[r²SCAN] the Σ5 (001) twist grain boundary in fcc Au: shortest Au-Au distance = 2.69 Å